crystal & space group & case & theory & volume [Å³ per atom] \\
\hline
BaSeBr & Immm & -3% axial strain in the [010] direction & DFT (r2SCAN) & 37 \\